Computed values

crystal, case, functional, remark, result
reaction HI* → H* + I* on Rh(111) precovered with 2.5 Me-amd per nm², "1.57 nm² cell, Me-amd: N,N'-dimethylacetamidinate", r2SCAN+rVV10//rev-vdW-DF2, the same calculation in rev-vdW-DF2 missed its lab check on clean surfaces' barriers; the saddle is mainly another motion than the bond's breaking; the slab's lower magnetic state isn't used, "forward barrier E_a,fwd, referenced to the adsorbed reactant 0.03 eV; transition-state energy relative to the separately adsorbed products 2.31 eV"
CH₃CH(CH₃)NH₂* dissociating to CH₃CH(CH₃)NH* + H* on Al/Cu-terminated θ-CuAl₂(101), -, rev-vdW-DF2, this method missed its lab check, "forward barrier E_a,fwd, referenced to the adsorbed reactant 1.02 eV; energy of the activated complex relative to the reactant in the gas phase -0.16 eV"